Computed values

K2CdSnS4 (I-42m), +1.5% biaxial strain in the (110) plane, other dimensions held
functional: HSE06 hybrid DFT
computed band gap E_g: 3.1 eV
observed: unstrained K2CdSnS4 (monoclinic): band gap 2.2 eV

V-Ir-Co compound VIrCo (P63/mmc)
functional: GGA-PBEsol
computed band gap E_g: 0.0 eV